When RuMo₂Si₆ (P3̄m1, No. 164) (under an applied pressure of 3 GPa) is calculated with WC, the average DOS within approximately ±0.2 eV of the Fermi level is 0.539 states/eV per atom.